With r2SCAN on HSE06 geometries, we obtain for a defect pair of antimony on a lattice site and the vacancy (Sb$_\text{Si}$–V$_\text{Si}$) in silicon (charge 0, spin 1/2, about Cs symmetry, nucleus: Si with 3 Si at 2.34 to 2.35 Å, with the most spin) (remark: the ground state is unsure; the isotropic part lacks core polarization) an isotropic hyperfine interaction with the ²⁹Si nucleus of -336 MHz and a ²⁹Si dipolar hyperfine coupling T (A∥ = a$_{iso}$ + 2T) of -54.6 MHz. With HSE, we obtain for As on Si's site next to a vacancy of Si in 4H-SiC in P63mc (4H polytype, charge -1, spin 1, on the quasi-cubic site of Si and the quasi-cubic site of Si, about C1 symmetry, nucleus: Si with 4 C at 1.83 to 1.90 Å, 1.83 Å from the atom with the most spin, the higher in isotropic coupling's size of 2 such) (remark: the isotropic part lacks core polarization) an isotropic hyperfine interaction with the ²⁹Si nucleus of 16.8 MHz and a ²⁹Si dipolar hyperfine coupling T (A∥ = a$_{iso}$ + 2T) of 0.18 MHz.